La2ReO5 [I4/m], no spin by r²SCAN → mean atomic volume 15 A^3/atom